Simulation summary

Si(100)-(2×1), with one Br on each dimer atom, etch step (*Si)2(*SiBr)SiBr + Br2(g) → (*Si)(*SiBr)SiBr2 + *SiBr (Br2 breaking the Si-Si back bond), 1.18 nm² cell | RPBE//r2SCAN+rVV10 (remark: not checked against measurements) | reactant adsorption energy before reaction (negative means binding): 0.14 eV | reaction energy from the separated reactants to the product: 1.65 eV
α-cristobalite SiO2(101) with 4.9 single silanols per nm², reaction O-AlEt2* + NH2 → O-AlEt(CH2CH2)* + NH3 (hydrogen abstraction by a radical; following O-H* + AlEt3 → O-AlEt2* + C2H6; the grafted Al is bonded to one O and one OH of the surface), 1.63 nm² cell | r2SCAN+rVV10 (remark: not checked against measurements; no other adsorption site was searched) | E_ads before reaction (negative = bound): -0.59 eV